Computed values

crystal	space group	case	theory	remark	result
wurtzite gallium(III) nitride	P6₃mc, #186	pair made of a Ga monovacancy and Si at the Ga position (V_Ga–Si_Ga), charge -1, spin 1/2, about C1 symmetry, nucleus: N with 4 Ga at 1.95 to 1.96 Å, 2.97 Å from the atom with the most spin	DFT-HSE06	-	¹⁴N HFC principal value Aii (lowest in magnitude) 3.08 MHz; principal component of A(¹⁴N) with the second-largest magnitude 3.09 MHz; ¹⁴N hyperfine A-tensor eigenvalue with the largest absolute value 9.19 MHz; core-polarization contribution to the ¹⁴N isotropic hyperfine coupling constant -1.90 MHz
bixbyite In2O3	Ia-3	interstitial Fe, charge +3, 5 unpaired electrons, no free-carrier scattering, 1e20 defects/cm³, 300 K, relaxation-time approximation	r²SCAN + T-matrix and Boltzmann transport	this method missed its lab check on dopants that give free carriers; the defect's scattering is probably a little low; leaves out scattering by the defect's spin or reorientation	phonon frequency f_50 at 50% of the accumulated κph 1.6 THz; phonon mean free path at 50% cumulative thermal conductivity 48 nm
amorphous In-Zn oxide (In:Zn = 1:1)	-	O atom (bonded to 1 In and 2 Zn; 3.58 Å from the defect) at an O vacancy holding one H (charge -1; as H on metal; the missing O was bonded to 1 In and 3 Zn; nearest metals Zn at 1.8 Å, Zn at 2.1 Å, In at 2.2 Å, Zn at 2.4 Å and Zn at 3.3 Å)	DFT-r2SCAN	not checked against measurements; a learned potential made the glass; it may ionize in a larger cell; metals trap two of the electrons, and in HSE06 such forms are almost never as stable as charge +1; without the cell's charged background, about 0.2 eV higher per unit of positive charge; with the core hole its sign may differ	O 1s XPS binding energy shift (initial-state approximation) referenced to the mean of all O sites in the defect-free film -0.47 eV; initial-state chemical shift of the O 1s XPS binding energy from the same atom's defect-free value 0.05 eV
low-density amorphous structure of InGaZnO₄ at 4.75 grams per cubic centimetre	-	In atom (bonded to 5 O at 2.04 to 2.23 Å) (the higher in coupling of 2 such), quenched, defect-free, sample ID 8	DFT-r2SCAN	such values missed their lab check, which had only other elements; a learned potential made the glass	indium-115 quadrupolar coupling C_Q 190 MHz; electric field gradient asymmetry parameter 0.88
Zn(C2H5)(acac) adsorbed on Ru(0001)	-	acac: acetylacetonate	rev-vdW-DF2	-	r_max(C–H), adsorbate-internal bonds 1.17 Å; r_max(Zn–O), adsorbate-internal bonds 2.12 Å; adsorbate C–O bond length 1.33 Å
initially bare amorphous HfO₂ surface after substitution of 2 Cl for each of 0.8 O atoms per nm²	-	reaction O(surface) + Cl2(g) → 2 Cl(surface) + 1/2 O2(g), 1.20 nm² surface cell	rev-vdW-DF2//r²SCAN+rVV10	not checked against measurements; one patch of a glass that a learned potential made	coverage-averaged reaction energy, 0 → this coverage -1.80 eV
the gas-phase dissociative electron attachment e⁻ + HfCl3(NH2) → HfCl3⁻ + NH2	-	-	r²SCAN-D4//ωB97X-D3(BJ)	not checked against measurements	thermochemical threshold Eth(0 K) 3.39 eV
diamond cubic Si	Fd-3m	Zn on Si's site next to interstitial Fe, net spin 4 μB at charge 0 and 3 μB at charge -1	DFT-HSE06	such energies were too low in their lab check	vertical emission energy for radiative electron capture at charge state 0 0.27 eV; vertical optical transition energy for electron ionization at q = -1 0.45 eV; classical (Franck-Condon) emission energy for radiative hole capture at charge -1 0.69 eV; vertical photoionization energy for hole emission from charge state 0 0.87 eV
TiO₂ with a rutile-type crystal structure	-	(101) film coherently strained to MoO₂, space group P1, axes of the ideal rutile cell, single domain at 0 K and constant strain	DFT (LDA)	the same calculation in r2SCAN+rVV10 missed its lab check; undoped rutile TiO2 comes out much too soft	min. principal dielectric constant (static) 82.4; intermediate principal value of the static permittivity tensor 125; highest principal value of the static permittivity tensor 276
amorphous In-Ga mixed oxide with a molar In-to-Ga ratio of 1:5	-	In atom (neighbours O at 2.08, 2.10, 2.11, 2.23, 2.24 and 2.33 Å; nearest metal Ga at 2.96 Å; 3.99 Å from the defect) at an O vacancy holding one H (charge 0; as H on metal; the missing O was bonded to 3 Ga; nearest metals Ga at 1.6 Å, Ga at 1.9 Å, Ga at 2.3 Å, Ga at 3.4 Å and Ga at 3.6 Å)	LAK on r²SCAN geometries	not checked against measurements; a learned potential made the glass; the isotropic part lacks core polarization; this form is never the stable one in HSE06	isotropic hyperfine interaction with the indium-115 nucleus 21.8 MHz; ¹¹⁵In HFCC (smallest-magnitude principal component) 21.3 MHz; ¹¹⁵In hyperfine interaction along the principal axis of second-strongest coupling 21.6 MHz; principal ¹¹⁵In hyperfine coupling constant of greatest magnitude 22.4 MHz
interstitial H near the interface of amorphous HfO2 on amorphous In3GaZn2O8	-	3.0 Å into the amorphous In3GaZn2O8 from interface 1, bonded to 1 O at charge +1, bonded to 1 Ga + 1 In at charge -1	DFT-HSE06	one site in one model; a metastable level; the glass itself may hold the carrier; this method missed its lab check	0/-1 trap level above the valence band edge of amorphous In₃GaZn₂O₈ 1.42 eV; separation between the amorphous In₃GaZn₂O₈ conduction-band edge and the 0/-1 trap level, EC − Et 0.84 eV; 0/-1 trap level above the valence band edge of amorphous HfO₂ 1.72 eV; separation between the amorphous HfO₂ conduction-band edge and the 0/-1 trap level, EC − Et 3.83 eV
neon–barium neutral-atom pair in isolation	-	lowest-energy state found, ratio of the interatomic potential to the unscreened nuclear repulsion	scalar-relativistic r²SCAN	not checked against measurements; the basis may hold a barely bound electron too tightly	screening function φ(0.35 Å) 0.121
an isolated pair of neutral Sr and Zr atoms	-	lowest electronic state found	scalar-relativistic r²SCAN	-	energy of the second-lowest electron configuration found relative to the lowest at r = 1 Å 0.55 eV; energy of the second-lowest electron configuration found relative to the lowest at r = 1.1 Å 0.27 eV; energy of the second-lowest electron configuration found relative to the lowest at r = 1.3 Å 0.72 eV; energy of the second-lowest electron configuration found relative to the lowest at r = 1.4 Å 0.87 eV; energy of the second-lowest electron configuration found relative to the lowest at r = 1.5 Å 0.84 eV; energy of the second-lowest electron configuration found relative to the lowest at r = 1.6 Å 0.70 eV
beta-silicon nitride	-	pair made of the O interstitial and C at the Si position (Oᵢ–C_Si), charge -2, C1 symmetry, local vibrational mode: the highest of 2 found about its light atoms, shared by the defect's O and C	DFT-r2SCAN	further local modes may be missing	change in harmonic wavenumber when the defect's carbon-12 atom is replaced by carbon-13 -39.4 cm⁻¹; harmonic ¹⁶O → ¹⁸O isotope shift for the defect O atom -34.0 cm⁻¹
gaseous GaMeF⁺	-	singlet, cation of: fluoro(methyl)gallium	ωB97X-D3(BJ)	-	ZPE 1.052 eV; lowest harmonic frequency 146 cm⁻¹; highest harmonic frequency 3188 cm⁻¹
gaseous SiMe2(NHMe)	-	name: dimethyl(methylamido)silicon	ωB97X-D3(BJ)	-	Si–C distance (center to ligand) 1.881 Å; d(Si–N) 1.733 Å; C–Si–C angle 111 degrees; smallest angle subtended at silicon by its carbon and nitrogen neighbours 107 degrees; largest C–Si–N bond angle 109 degrees
the gas-phase dissociative ionization e⁻ + RhOCl2 → RhOCl + Cl⁺ + 2 e⁻	-	-	ωB97M-V//ωB97X-D3(BJ)	not checked against measurements	thermochemical threshold Eth(0 K) 15.63 eV
the reaction Ti(C2H4)F3* → TiF3* + C2H4* on Al-terminated γ-TiAl(110)	-	-	optB88-vdW//rev-vdW-DF2	the same calculation in rev-vdW-DF2 missed its lab check	activation energy from the adsorbed reactant 0.81 eV
Mo(110) slab with a p(2×1) array of O adatoms in threefold-coordinated hollows (½ monolayer)	-	surface Mo atom (bonded to H, 2 O and 10 Mo; 1.1 Å below the adsorbate-free surface's top heavy atom) beside adsorbed atomic H, surface coverage 0.89 nm⁻²	RPBE ΔSCF on r²SCAN+rVV10 geometries	-	Mo 3d5/2 core-level binding energy relative to EF (calibrated against one experimental peak) 228.27 eV; Mo 3d5/2 binding energy shift relative to the substrate peak 0.37 eV
gaseous VH⁺	-	cation of: vanadium monohydride	ωB97M-V//ωB97X-D3(BJ)	-	ground-state multiplicity 4
3C-silicon carbide	F4̄3m, #216	Cr at the C position (Cr_C), μi = μi(pure element) for every species	r²SCAN with HSE06 band edges	not checked against measurements	defect formation enthalpy with the Fermi energy at midgap 5.73 eV; energetically most favorable charge state, Fermi level halfway between VBM and CBM 1 e
(325̄2) twin boundary in hcp zirconium	-	-	DFT-r2SCAN	not checked against measurements	work of separation of the perfect crystal along the grain boundary planes 3.64 J/m2
polar orthorhombic (Pca21) Hf0.5Zr0.5O2 with Ba on 3.12% of the cation sites and compensating vacancies on 1.56% of the O sites	-	(111) film at -1% biaxial strain, one quasi-random Zr16Hf15BaO63 cell, single domain, axis 1 the long one and 3 along the polarization as counted from fluorite	DFT-PBEsol	not checked against measurements	C44 85 GPa; C55 86 GPa; C66 118 GPa
a shorted capacitor of wurtzite Al0.67Sc0.33N (0001) on Ti-ended TiN(111) and under Al(111)	-	8 cation planes thick, ordered alloy with zigzag chains of the rarer cation, rock-salt TiN and fcc Al strained to fit the film, abrupt single-domain model, polarized away from the top interface	r²SCAN+rVV10	not checked against measurements; the bottom electrode is strained by up to 5.6%; an electrode reconstructed	E⊥ in the film (normal to the film plane, negative if opposing P) 3.9 MV/cm
B3 aluminum arsenide	-	pair made of the H interstitial and an As monovacancy (Hᵢ–V_As), charge -2, Cs symmetry, local vibrational mode: the 4th highest of 4, mostly of atoms other than the defect's H, in a phonon gap	DFT-r2SCAN	its lab check passed, but had no case like this	wave number within the harmonic approximation 285 cm⁻¹
SiOCN (amorphous, 11 at% H, model formula Si₄₀O₄₀N₁₈C₁₀H₁₄)	-	reaction Si-O + HF → Si-F + H-O of one molecule with one Si-O bond, at one 1.64 Å bond picked for a low product, with the attacked Si bonded to 3 O and 1 C, and the leaving O to 2 Si at an angle of 144° to the bond, in the product	r²SCAN+rVV10	the glass is a bond-switching model	Bader atomic charge Q of the attacked silicon centre 3.12 e; Bader charge of the leaving oxygen -1.44 e; partial charge (Bader) on the molecule's F -0.87 e; Bader charge q(H) of the transferred atom 0.64 e
argon–chromium neutral-atom pair in isolation	-	lowest-lying state found, unrestricted orbitals	scalar-relativistic r²SCAN	-	net unpaired electron count at an internuclear distance of 1.1 Å 4; net unpaired electron count at an internuclear distance of 1.2 Å 4; net unpaired electron count at an internuclear distance of 1.3 Å 4; net unpaired electron count at an internuclear distance of 1.4 Å 4; net unpaired electron count at an internuclear distance of 1.5 Å 4; net unpaired electron count at an internuclear distance of 1.6 Å 4
amorphous In-Ga-Zn oxide (In:Ga:Zn = 2:1:2)	-	O atom (neighbours Ga at 1.85 Å (which has 4 O), Ga at 1.93 Å (5 O), In at 2.23 Å (5 O); 2.57 Å from the defect) at an O vacancy (charge 0; the missing O was bonded to 1 In, 1 Ga and 1 Zn; nearest metals Zn at 1.7 Å, In at 1.8 Å, Ga at 2.4 Å, Zn at 2.9 Å and In at 3.2 Å)	LAK on r²SCAN geometries	such values missed their lab check; a learned potential made the glass	¹⁷O QCC (C_Q) 4.62 MHz; electric field gradient asymmetry parameter 0.51
HfSiO₄ (hafnium orthosilicate)	I4₁/amd, #141	As at the Hf position (As_Hf)	DFT-HSE06	-	nearest-neighbour distance dNN of As (neighbour: O), charge +1 1.85 Å; As dopant offset from the lattice site at q = +1 0.40 Å; nearest-neighbour distance dNN of As (neighbour: O), charge 0 1.95 Å; As dopant offset from the lattice site at q = 0 0.34 Å; nearest-neighbour distance dNN of As (neighbour: O), charge -1 2.12 Å; As dopant offset from the lattice site at q = -1 0.03 Å
gaseous TiF4(PH3)	-	name: tetrafluoro(phosphine)titanium	ωB97M-V without VV10//ωB97X-D3(BJ)	-	μ 4.00 D
reactant complex of the gas-phase oxidative addition Ir(acac)(CO) + HCl → IrH(acac)Cl(CO)	-	singlet; acac: acetylacetonate	ωB97X-D3(BJ)	-	chlorine–hydrogen distance for the bond that the reaction cleaves 1.30 Å; Mayer bond order for the chlorine–hydrogen bond that undergoes cleavage in the reaction 0.93; iridium–chlorine distance for the bond that the reaction forms 2.36 Å; MBO of the Ir–Cl bond that forms in the reaction 0.50; iridium–hydrogen distance for the bond that the reaction forms 2.75 Å; MBO of the Ir–H bond that forms in the reaction 0.00
pristine TiN(100)	-	reaction MoCl5 → MoCl4* + Cl* at a full inhibitor layer of 1,2,4-triazole (bound by triazole → C2H2N3* + ½ H2; 5.6 per nm²), 1.78 nm² supercell	r²SCAN+rVV10	its electronic state is in doubt	transition-state Mo–Cl distance (reacting atoms) 4.40 Å; transition-state Cl–Ti distance (reacting atoms) 4.24 Å